Simulation summary

1. Bi<sub>3</sub>SbS<sub>3</sub>Te<sub>3</sub>, 2D slab, in-plane strain: -2%, biaxial: HSE06@PBE (remark: doubtful) electron affinity 4.41 eV